MACE-MPA-0+D3(BJ) (machine-learned potential) gives WSe3 in P-421m (remark: doubtful: it relaxed to a cell whose proportions differ from the given one's by over 8%) a volume per atom of 29.6 Å³ per atom. revPBE gives ordered Hf0.5Zr0.5O2 in P-4m2 (+4.5% biaxial strain in the (001) plane) a volume per atom of 12.6 Å³ per atom. LDA predicts that ordered NaCl0.8Br0.2 in R-3m (+1.2% biaxial strain in the (0001) plane) has a volume per atom of 21.8 Å³ per atom. PBE predicts that Ni5Se8 in C2/m has a volume per atom of 17.8 Å³ per atom.